Simulation summary

Within HSE06, Ge on Al's site next to Zn on Al's site in wurtzite AlN (P63mc) (in its lowest form at each charge) (remark: the pair may not be bound; not checked against measurements) is found to have a formation energy relative to the unstrained crystal at -1.5% hydrostatic volume strain, charge -2, Fermi energy at the valence band edge of 268 meV, a formation energy relative to the unstrained crystal at +1.5% hydrostatic volume strain, charge -2, Fermi energy at the valence band edge of -269 meV, a ΔE_form (-2% biaxial strain, (001) plane, q = -2, EF at VBM) of 600 meV, a ΔE_form (+2% biaxial strain, (001) plane, q = -2, EF at VBM) of -686 meV, a formation energy at -1% strain under [100] uniaxial stress relative to the unstrained crystal, charge state -2, energetically most favourable orientation, Fermi level at the valence band maximum of 111 meV and a formation energy at +1% strain under [100] uniaxial stress relative to the unstrained crystal, charge state -2, energetically most favourable orientation, Fermi level at the valence band maximum of -130 meV. Within HSE06, a complex of yttrium on the hafnium site and a hydrogen interstitial defect in baddeleyite-type hafnia (charge-state-specific ground-state geometry) (remark: the pair may not be bound; not checked against measurements) is found to have a formation energy relative to the unstrained crystal at -1.5% hydrostatic volume strain, charge -2, Fermi energy at the valence band edge of 213 meV, a formation energy relative to the unstrained crystal at +1.5% hydrostatic volume strain, charge -2, Fermi energy at the valence band edge of -176 meV, a ΔE_form (-2% biaxial strain, (001) plane, q = -2, EF at VBM) of 479 meV, a ΔE_form (+2% biaxial strain, (001) plane, q = -2, EF at VBM) of -400 meV, a change in defect formation energy at -1% strain under uniaxial stress along [100], charge state -2, Fermi level at the VBM of 132 meV and a change in defect formation energy at +1% strain under uniaxial stress along [100], charge state -2, Fermi level at the VBM of -137 meV.